Computed values

crystal	space group	case	functional	remark	highest phonon wavenumber at q = 0 (without LO–TO splitting) [cm^-1]
Co4 Ga6 Ni1 Pt1	I4/mmm, No. 139	at 10 GPa	DFT (r2SCAN)	without LO-TO splitting	316
NiAs-type ScTe	P63/mmc	+1.5% uniaxial strain along [11-20]	DFT (PBEsol)	without LO-TO splitting	226